IrPtSn4 [P4/mmm] (+1.6% biaxial strain in the (001) plane, other dimensions held) was studied in PET-OMat-S (machine-learned potential) (remark: without LO-TO splitting), where its top optical phonon equals 156 cm⁻¹. Within PET-OMAD-S (machine-learned potential), Zn2AgMgSe4 [I-42m, #121] (remark: without LO-TO splitting) is found to have a top optical phonon of 289 cm⁻¹. Within DFT-PBEsol, antiperovskite AlLu3C [Pm-3m, #221] (remark: without LO-TO splitting) is found to have a top optical phonon of 377 cm⁻¹. Within DFT-PBEsol, Cd2Zn3S2Se3 [R3m] (+2% biaxial strain in the (11-20) plane) (remark: without LO-TO splitting) is found to have a top optical phonon of 310 cm⁻¹. InMg3Ni2Rh2 [Fmmm, #69] ((100) in-plane biaxial strain of +3%, no out-of-plane cell relaxation) was studied in DFT-r2SCAN (remark: without LO-TO splitting), where its top optical phonon equals 303 cm⁻¹. Within r2SCAN+D3(BJ)-ATM, K2RbFrOCl2 [I4mm, #107] (remark: without LO-TO splitting) is found to have a top optical phonon of 287 cm⁻¹. Within DFT-r2SCAN, Li3SbSe3S [Cm] (remark: without LO-TO splitting) is found to have a top optical phonon of 378 cm⁻¹. RhReZr2 [P4/mmm, #123] was studied in DFT-r2SCAN (remark: without LO-TO splitting), where its top optical phonon equals 276 cm⁻¹.